{"formula": "AgHfZn", "case": "(101̄0)-cut slab, roughly 13 angstroms thick, using the ordered phase's crystallographic axes, outermost silver atoms replaced by gold", "xc": "BEEF-vdW", "E_vac − E_F [eV]": 4.36}
{"formula": "Ta2Se", "sg": "P4/nmm", "case": "Cd substituting for Ta (13-fold site), 1 in 16", "xc": "r²SCAN+rVV10", "a [Å]": 3.385, "unit cell dimension c [Å]": 10.06, "mean dopant–neighbour distance over the 13 closest atoms [Å]": 3.020, "relative change in volume per atom [%]": 1.760}
{"formula": "CaIn₃Sc₂", "sg": "P4/mmm, No. 123", "xc": "GGA-PBEsol", "volume per atom [A^3/atom]": 23.4}
{"formula": "Mo₃Se₈Ti", "sg": "Pmm2, No. 25", "case": "point defect Sb_Se (site 3 of 4), sublattice concentration 1/16", "xc": "r²SCAN", "N(E) within ~0.4 eV of E_F [states/eV per atom]": 0.497}
{"formula": "TiTa5Al2C4", "sg": "P-3m1", "case": "neutral Al vacancy, 48-atom cell", "xc": "r²SCAN", "remark": "doubtful: the cell, or its vacuum, may be too small for this result", "avg. 1NN radial relaxation around the defect (+ outward, − inward) [Å]": -0.012}
{"formula": "Pd2AsTe", "sg": "P21/c", "case": "(010) surface, 9.7 Å film", "xc": "r²SCAN", "γ_surf [J m⁻²]": 0.72}
{"formula": "MnSi2", "sg": "I4/mmm", "case": "(001) surface, 3.7 Å film", "xc": "r²SCAN", "N(E) within ~0.2 eV of E_F [states/eV per atom]": 0.324, "electron spin polarization in an energy window around E_F [%]": -19.69, "highest spin magnetic moment among all atomic sites [μB]": 3.097, "m_L (most magnetic element) [μB]": 0.018}
{"formula": "Pt2Al", "sg": "I4/mmm", "case": "neutral O interstitial, 27-atom cell, Al-rich", "xc": "GGA-PBEsol", "remark": "doubtful", "E_f [eV]": 0.40}
{"formula": "Au₄Ti₃(100) surface", "sg": "I4/mmm, No. 139", "case": "5.0 Å thick film", "xc": "PBEsol+DMFT", "calculated bandgap [eV]": 0.00}
{"formula": "Au₅Ba(101̄0) surface", "sg": "P6/mmm, No. 191", "case": "12.0 Å thick film", "xc": "r²SCAN+rVV10", "remark": "doubtful", "N(E) within ~0.2 eV of E_F [states/eV per atom]": 0.372}
{"formula": "IrSF", "sg": "P3m1", "case": "sheet, 1 layer", "xc": "HISS", "calculated lowest direct band-gap energy E_dir [eV]": 4.143}
{"formula": "CsAsF4", "sg": "C2", "xc": "BLYP", "remark": "doubtful", "hole eff. mass (directional harmonic avg.) [mₑ]": 6.025}
{"formula": "FeNiO₄Sn", "sg": "Imma, No. 74", "xc": "r²SCAN", "a [Å]": 5.973, "b lattice parameter [Å]": 6.266, "unit cell dimension c [Å]": 8.597}
{"formula": "Al₅Fe₄Ir(110) surface", "sg": "P4/mmm, No. 123", "case": "8.2 Å thick film", "xc": "GAM", "N(E) within ~0.2 eV of E_F [states/eV per atom]": 0.880, "electron spin polarization in an energy window around E_F [%]": -50.99, "highest spin magnetic moment among all atomic sites [μB]": 2.497}
{"formula": "Ag₄Au", "case": "(110)-cut slab, slab thickness ca. 9 Å, Miller indices {210} in the underlying cubic lattice, Pd substitution at the outermost Ag positions", "xc": "r²SCAN", "E_vac − E_F [eV]": 4.42}
{"formula": "Ag₃Al", "sg": "C2/c, No. 15", "case": "point defect Au_Ag (next to 8 Ag and 4 Al), sublattice concentration 1/24", "xc": "r²SCAN", "a [Å]": 10.06, "b lattice parameter [Å]": 5.642, "unit cell dimension c [Å]": 5.095, "mean dopant–neighbour distance over the 12 closest atoms [Å]": 2.886, "relative change in volume per atom [%]": -0.022}